First-principles data

HSE06 run on Si, Tc on a lattice site, in its lowest form at each charge finished: defect level E(+1/0) − E_v, hydrostatic strain with ΔV/V₀ = -1.5% = 0.007 eV, defect level E(+1/0) − E_v, hydrostatic strain with ΔV/V₀ = +1.5% = 0.043 eV
PBEsol run on CoAl (Pm-3m, #221), unsupported (100) film with a thickness of 1.27 nm, made, 9 atomic layers, both faces Al-terminated (remark: this method missed its lab check on elements' work functions) finished: work function = 3.74 eV
r2SCAN run on amorphous In-Ga mixed oxide with a molar In-to-Ga ratio of 3:1, In atom (bonded to 6 O; to 5 O without the defect; 2.82 Å from the defect) at interstitial H (charge -1; as a hydroxyl; nearest metals In at 2.5 Å, In at 2.5 Å, In at 2.8 Å, In at 3.0 Å and In at 3.1 Å) (remark: such values missed their lab check, which had only other elements; a learned potential made the glass; it may ionize in a larger cell; metals trap two of the electrons, and in HSE06 such forms are almost never as stable as charge +1; includes a lasting rearrangement of the glass) finished: ¹¹⁵In C_Q = -399 MHz, electric field gradient asymmetry parameter = 0.63
r2SCAN run on NiSi (Pnma, #62), vacancy-assisted Ag migration, on Si's site, paired with a vacancy of Si, axes b < a < c finished: Bader charge on Ag in the most stable configuration = -0.05 e, Ag magnetic moment in the lowest-energy configuration = 0.0 μ_B, ΔV_rel (ground state) = -1.5 Å^3, closest Ag-Ni contact in the lowest-energy structure = 2.51 angstrom, closest Ag-Si contact in the lowest-energy structure = 2.62 angstrom
HSE06 on r2SCAN+rVV10 geometries run on ZrO2:(Lu,Nb) in the polar Pca2₁ phase, on 12.5% and 12.5% of cation sites respectively, stress-free, one quasi-random Zr24Lu4Nb4O64 cell, uniform polarization reversal with oxygen crossing the cation planes, through Pbcm finished: theoretical VBM–CBM gap (at the transition state) = 4.57 eV
ωB97M-V//ωB97X-D3(BJ) run on OH⁻ + LaI2 fragmentation channel in DEA to gaseous LaI2(OH) (remark: not checked against measurements) finished: thermochemical reaction threshold ΔE(0 K) = 3.95 eV
LAK on r2SCAN geometries run on amorphous 1:1:2 indium-gallium-zinc oxide, O atom (bonded to 2 Ga and 1 Zn; 3.52 Å from the defect) at interstitial H (charge +1; as a hydroxyl; nearest metals Zn at 2.2 Å, Zn at 2.5 Å, Zn at 2.5 Å, In at 2.7 Å and Zn at 3.1 Å) (remark: such values missed their lab check; a learned potential made the glass) finished: ¹⁷O C_Q = 4.34 MHz
PBE0-D3(BJ)//ωB97X-D3(BJ) run on gas-phase dissociative electron attachment e⁻ + InF3(PMe3) → InF2(PMe3)⁻ + F (remark: not checked against measurements) finished: thermochemical reaction threshold ΔE(0 K) = 2.50 eV
PBEsol + a Boltzmann size-effect model run on Ta2Si (I4/mcm, #140), averaged over orientations, single crystal with fully diffuse surfaces (remark: not checked against measurements; its bulk resistivity comes from a calculation that missed its lab check) finished: square-wire resistivity at 295 K and 5 nm linewidth = 73.5 uOhm cm, square-wire resistivity at 295 K and 10 nm linewidth = 55.3 uOhm cm, square-wire resistivity at 295 K and 20 nm linewidth = 46.3 uOhm cm, square-wire resistivity at 295 K and 50 nm linewidth = 41.3 uOhm cm
r2SCAN run on a-InGaZnO4 obtained at a quenching rate of 3 K ps⁻¹, O atom (bonded to 2 Ga and 1 Zn; 2.31 Å from the defect) at an O vacancy (charge 0; the missing O was bonded to 2 Ga and 1 Zn; nearest metals Ga at 1.4 Å, Zn at 1.4 Å, Ga at 2.1 Å, Zn at 3.5 Å and Zn at 3.6 Å) (remark: such values missed their lab check; a learned potential made the glass) finished: ¹⁷O C_Q = -6.19 MHz, electric field gradient asymmetry parameter = 0.83
r2SCAN run on Ga_i in amorphous Si2N2O, mean over cells' lowest sites (remark: not checked against measurements; a learned potential made the glass; the guest binds to a flaw of the glass in some cells; an electronic state is unsure) finished: (1+/0) defect level above the top of the valence band = 2.17 eV
HSE06-D3(BJ)//r2SCAN+rVV10 run on clean (11-20) surface of AlN, reaction Zn (adatom) + Al (top layer) → Zn (top layer) + Al (adatom) (an adatom's exchange into the top layer), 1.07 nm² cell (remark: not checked against measurements) finished: forward reaction barrier, E_a,fwd = 2.79 eV, reverse barrier relative to an intermediate state = 0.38 eV
r2SCAN run on amorphous 10:1:1 indium-gallium-zinc oxide, O atom (bonded to 4 In; 3.92 Å from the defect) at interstitial H (charge -1; as a hydroxyl; nearest metals In at 2.4 Å, In at 2.5 Å, In at 2.6 Å, In at 2.7 Å and In at 2.9 Å) (remark: such values missed their lab check; a learned potential made the glass; the structure isn't a minimum in HSE06; it may ionize in a larger cell; metals trap two of the electrons, and in HSE06 such forms are almost never as stable as charge +1; includes a lasting rearrangement of the glass) finished: ¹⁷O C_Q = 1.10 MHz, electric field gradient asymmetry parameter = 0.32
binary-encounter-Bethe (BEB) theory on Hartree-Fock orbitals with an ωB97M-V threshold run on gaseous W(OH)3, name: trihydroxotungsten (remark: not checked against measurements; Hartree-Fock's electronic state may differ from DFT's; a ground state's spin is unsure) finished: total electron ionization cross section at 8 eV = 0.0541 Å², total electron ionization cross section at 10 eV = 0.418 Å², total electron ionization cross section at 12 eV = 0.873 Å², total electron ionization cross section at 15 eV = 1.69 Å², total electron ionization cross section at 20 eV = 3.71 Å², total electron ionization cross section at 30 eV = 6.79 Å²
PBE0-D3(BJ)//ωB97X-D3(BJ) run on the gas-phase dissociation SiF2(NHMe) → SiF2 + NHMe (remark: not checked against measurements) finished: bond dissociation energy at 0 K = 2.36 eV
PBEsol run on individual copper adatom on a two-monolayer pseudomorphic silver film on W(110) (remark: the same calculation in r2SCAN+rVV10 missed its lab check on metal adatoms; the added element's arrangement is assumed) finished: adsorption energy relative to the free atom (negative = bound) = -2.939 eV